Simulation summary

| compound | symmetry | case | method | result |
|---|---|---|---|---|
| AlCo5 | P-62m, no. 189 | - | DFT-r2SCAN | mean density of states in a window of roughly ±0.2 eV centred on EF 0.679 states/eV per atom; spin polarization P close to the Fermi level -58.00 %; largest atomic spin magnetic moment 1.808 μB |
| Sn3Cu2Ni2 | Amm2, no. 38 | - | vdW-DF2 | mean density of states in a window of roughly ±0.2 eV centred on EF 0.556 states/eV per atom |
| Pt4MgCa | F-43m, no. 216 | on the lattice of CaMgNi4 | r2SCAN-L | mean density of states in a window of roughly ±0.2 eV centred on EF 0.689 states/eV per atom |
| B19 WIr | Pmma | +1.12% shear strain between [001] and [100] | BEEF-vdW | mean density of states in a window of roughly ±0.2 eV centred on EF 0.654 states/eV per atom; mean carrier speed at the Fermi energy 5.245 10⁵ m/s; energy relative to the unstrained structure 0.983 meV atom⁻¹; shear stress 1.855 GPa |